Calculated properties

Crystal	Symmetry	Case	Functional	Remark	Result
Hf2Zr2C3	P-1, triclinic	N_C (next to 3 Hf and 3 Zr), 1/12 substitution	MACE-MPA-0 (machine-learned potential)	-	substitution energy E_sub -1.72 eV
ordered Ti3Te0.5Se0.5	Pm-3, cubic	-	SG4	-	E_f -0.45 eV per atom
Hf2ZrIn4	P4/mbm, tetragonal	-	PBEsol	-	volume 22.7 A^3/atom
(010) Rh5Sn surface	Cmmm, orthorhombic	11.6 Å thick film	LDA	-	near-Fermi-level density of states (DOS, window half-width ≈ 0.2 eV) 1.333 states/eV per atom
PdNi2P	-	thin (010)-oriented layer, roughly 8 angstroms thick, using the ordered phase's crystallographic axes, outermost palladium atoms replaced by lithium	r2SCAN	-	near-Fermi-level density of states (DOS, window half-width ≈ 0.2 eV) 0.430 states/eV per atom
RbCaVI5Cl	P1, triclinic	-	r2SCAN	-	E_f -1.56 eV per atom
TaNbMo2As8	Pm, monoclinic	-	LDA	doubtful: it includes the strain energy of another functional's geometry	enthalpy of mixing ΔH_mix from the P2/m end members NbMoAs4 and TaMoAs4 0.104 meV atom⁻¹
Al2Se5	C2/m, monoclinic	2D sheet, 1 layer thick	r2SCAN	doubtful: it includes the strain energy of another functional's geometry	E_f -0.67 eV per atom